DFT results

With r2SCAN+rVV10, we obtain for cubic K2SnCl6 (Fm-3m, no. 225) a compression modulus of 20 GPa. Experiment gives it a bulk modulus of 14.3 GPa.
With r2SCAN+rVV10, we obtain for vacancy-ordered double perovskite Rb2ZrCl6 (Fm-3m) a compression modulus of 18 GPa.